Computed values

Calculations on dissociative electron attachment to the pyridine complex ScCl₃(C5H5N) in the gas phase yielding ScCl₂(C5H5N)⁻ and a neutral Cl atom (py: pyridine) with ωB97M-V//ωB97X-D3(BJ) (remark: not checked against measurements; a ground state's spin is unsure) yield a thermochemical reaction threshold ΔE(0 K) of 3.97 eV.
Calculations on the band of the antisymmetric Si-O stretch of O bonded to two Si and Y (one mode per cell) at the reacting site after the step Y-O-H* + HfCl4 → Y-O-HfCl3* + HCl (earlier: YCp3 binds at O-H and loses Cp as CpH, then H2O replaces the grafted group's Cp with OH, releasing CpH (twice)) on α-cristobalite SiO2(101) with 4.9 single silanols per nm² (1.6 nm² cell) with r2SCAN+rVV10 (remark: one OH had gained or lost an atom beforehand, which the equation doesn't show; the product may have lower forms) yield a d_avg of the bonds involved in the stretching mode of 1.643 angstrom, a Cartesian force constant of the bonded pair projected onto the bond axis of 21.6 eV/Å² and a portion of the band attributable to the stated motion of 65 %.